First-principles data

Sr$_{2}$PtNiO$_{6}$ (R$\bar{3}$, no. 148), ε$_{biax}$ = -0.5% in the (11$\bar{2}$0) plane; r²SCAN (remark: doubtful: the gap is so narrow that the bands may be crossed or inverted); calculated smallest direct gap 0.276 eV
Cd$_{6}$Zn$_{2}$Se$_{5}$Te$_{3}$ (P3m1, no. 156), +2.25% shear, axes [0001] and [1$\bar{1}$00]; r²SCAN; calculated band gap 0.48 eV
Pd$_{2}$Co$_{3}$In$_{3}$ (P$\bar{6}$2m, no. 189); MGGAC; net magnetic moment μ 0.66 Bohr magnetons per atom
C$_{14}$H$_{20}$CuF$_{12}$N$_{2}$O$_{2}$ (P2/c, no. 13); rVV10; lowest zone-center optical phonon frequency (negative if imaginary) 15.75 cm⁻¹
Hf$_{2}$CN (C2/m, no. 12); PBEsol; enthalpy of formation -1.57 eV/atom
HfSi (F$\bar{4}$3m, no. 216); LDA; enthalpy of formation 0.62 eV/atom [experiment: HfSi (Pnma): formation enthalpy = -142 kJ/mol (298 K)]
MgGa$_{2}$Te$_{4}$ (Aem2, no. 39); revTPSS; relative energy vs. I$\bar{4}$2m ordering -9.781 meV atom⁻¹
MgAs$_{4}$O$_{8}$ (P$\bar{1}$, no. 2); MACE-MPA-0 (machine-learned potential) (remark: without LO-TO splitting); ω$_{max}$(Γ) 700 cm⁻¹
MnPd$_{2}$In (Fm$\bar{3}$m, no. 225), ε$_{biax}$ = +2% in the (001) plane; PBEsol; orbital magnetic moment μ$_{L}$ of the most magnetic species 0.010 μB; energy relative to the unstrained structure 1.762 meV atom⁻¹; mean in-plane stress σ$_{∥}$ (positive = tensile) 1.068 GPa
MnCu4Hg5 (P4/mmm), +2.4% biaxial strain in the (001) plane; vdW-DF2; net magnetic moment μ 0.38 Bohr magnetons per atom
CrPt$_{7}$ (I4/mmm, no. 139), uniaxially strained by +3% along [001]; PBEsol (remark: doubtful); energy relative to the unstrained structure 9.205 meV atom⁻¹
Co$_{2}$Cu$_{3}$In$_{5}$ (P3m1, no. 156), under an applied pressure of 8 GPa; PBEsol (remark: doubtful: the cell isn't fully relaxed); average volume per atom 15.7 A^3/atom
Cs$_{2}$SeS$_{2}$ (Cmc2$_{1}$, no. 36), uniaxially strained by -3% along [001]; PBEsol; hole eff. mass (directional harmonic avg.) 2.120 m₀; energy relative to the unstrained structure 2.019 meV atom⁻¹; uniaxial stress (+ tensile, − compressive) -0.631 GPa
Al2Te3 (Imm2); PBEsol; bulk modulus B$_{0}$ 26 GPa
K$_{2}$Li$_{2}$HfSe$_{4}$ (C2/m, no. 12); r²SCAN; isotropic shear modulus μ (Hill approximation) 22.02 GPa; Young's modulus (Voigt–Reuss–Hill average) 54.46 GPa; ν$_{H}$ 0.237; longitudinal wave speed c$_{L}$ in a polycrystal 3.780 km/s; aggregate shear-wave velocity V$_{S}$ 2.220 km/s
C$_{2}$H$_{4}$P$_{4}$ (Cc, no. 9); HSE06+D3; d$_{min}$(P–first shell) 1.405 Å; longest center-to-vertex distance in the P coordination polyhedron 2.098 Å
Ni6SiGe (P4/mmm), P4/mmm order with 33% unlike pairs; PET-OMAD-S (machine-learned potential); relative energy vs. Fm$\bar{3}$m ordering -5.316 meV atom⁻¹
TiPt$_{3}$Al$_{5}$ (Imm2, no. 44); LDA (remark: doubtful: it includes the strain energy of another functional's geometry); enthalpy of formation -0.82 eV/atom
Mn$_{2}$FeGaN (P4/mmm, no. 123); PBEsol (remark: doubtful: it relaxed to a cell whose proportions differ from the given one's by over 8%); enthalpy of formation -0.39 eV/atom
ordered Mg$_{0.5}$Cd$_{0.5}$S (P3m1, no. 156); rMS-RPBEl; m$_{e}$* 0.22 m₀
CsNaTlBi (R3m, no. 160); MACE-MPA-0 (machine-learned potential); isotropic shear modulus μ (Hill approximation) 4.95 GPa; Young's modulus (Voigt–Reuss–Hill average) 12.85 GPa; elastic constant C$_{11}$ 23.04 GPa; elastic constant C$_{12}$ 10.39 GPa; elastic constant C$_{13}$ 4.86 GPa; elastic constant C$_{33}$ 13.80 GPa
Na$_{2}$CaBr$_{4}$ (I4/mmm, no. 139); PET-OMat-S (machine-learned potential); average volume per atom 35.5 A^3/atom
Si5Se6 (C2/m); HSE06 (remark: doubtful: it includes the strain energy of another functional's geometry); enthalpy of formation 0.02 eV/atom
La$_{3}$Au$_{2}$ (I4/mmm, no. 139); WC (remark: doubtful: it includes the strain energy of another functional's geometry); enthalpy of formation -0.56 eV/atom